compound	space group	case	functional	cleaving energy [J/m^2]
ordered SnS₀.₅Se₁.₅	Cm, No. 8	two-dimensional structure, 2 monolayers	HSE06+D3	0.22